First-principles data

With r²SCAN+rVV10, we obtain for the reaction NH3(g) → NH2* + H* (dissociative adsorption; NH2 goes to the In atom and H to the P atom) at two bonded surface atoms (bare In and bare P) on clean InP(110) surface (1.47 nm² cell) a d_N–In (newly formed bond, final state) of 2.23 Å and a d_H–P (newly formed bond, final state) of 1.42 Å.